Simulation summary

crystal & space group & case & theory & energy relative to the P3 ordering [meV per atom] \\
\hline
ordered Ge0.25Si0.75O2 & #150 & P321 order with 50% unlike pairs & rigid-ion Morse (force field) & -0.001 \\